| crystal | functional | remark | calculated insulator gap [eV] |
|---|---|---|---|
| a-Be0.7Hf0.3O1.3/4H-SiC interface | dielectric-dependent PBE0 | a learned potential made the glass | 7.111 |
| a-Sc2Sn2O7/4H-SiC interface | dielectric-dependent PBE0 | a learned potential made the glass | 4.219 |
| amorphous Ta0.8Si0.2O2.4 on 4H-SiC | dielectric-dependent PBE0 | a learned potential made the glass | 6.054 |
| a-Ga0.6Dy0.4O1.5/GaN interface | dielectric-dependent PBE0 | a learned potential made the glass; 4f levels left out | 5.212 |
| amorphous Ti0.6Al0.4O1.8 on GaN | dielectric-dependent PBE0 | a learned potential made the glass | 5.345 |
| a-Be2Ta2O7/4H-SiC interface | dielectric-dependent PBE0 | a learned potential made the glass | 6.199 |
| a-B0.8Sc0.2O1.5/4H-SiC interface | dielectric-dependent PBE0 | a learned potential made the glass | 8.784 |
| amorphous Be1O0.61N0.26 on 4H-SiC | dielectric-dependent PBE0 | a learned potential made the glass | 6.585 |
| a-Nb0.7Er0.3O2.2/4H-SiC interface | dielectric-dependent PBE0 | a learned potential made the glass; 4f levels left out | 5.183 |
| a-Ba0.6Ga0.4O1.2/4H-SiC interface | dielectric-dependent PBE0 | a learned potential made the glass | 4.876 |
| amorphous Ho0.7Al0.3O1.5 on GaN | dielectric-dependent PBE0 | a learned potential made the glass; 4f levels left out | 6.066 |
| a-La0.6Ga0.4O1.5/4H-SiC interface | dielectric-dependent PBE0 | a learned potential made the glass | 5.360 |
| a-Y0.9La0.1O0.91N0.39/ML MoS2 interface | dielectric-dependent PBE0 | a learned potential made the glass; this method failed its lab check | 3.522 |
| a-Si0.7Ta0.3O2.15/Ge interface | dielectric-dependent PBE0 | a learned potential made the glass; this method failed its lab check | 8.035 |
| a-Al2Mg2O5/Si interface | dielectric-dependent PBE0 | a learned potential made the glass; this method failed its lab check | 6.592 |
| a-Be0.6Sr0.4O/ML MoTe2 interface | dielectric-dependent PBE0 | a learned potential made the glass; this method failed its lab check | 6.203 |